First-principles data

We ran r2SCAN ΔSCF on r2SCAN+rVV10 geometries on a C atom (in a molecule with no bond to the surface; bonded to H, N and 2 C; one of 2 alike) of intact adsorbed SiH3(NiPr2) on amorphous SiO2 with 4.1 OH per nm² (coverage 0.69 per nm²) (remark: its lab check passed, but had no case like this; one small patch, and a learned potential made the glass; the surface is metastable, as it has a lower form; at best metastable, as a reacted form is lower) and found that its C 1s core-electron binding energy (CEBE) from the adsorbate-free substrate's vacuum level on a scale anchored to one measured line is 291.50 eV.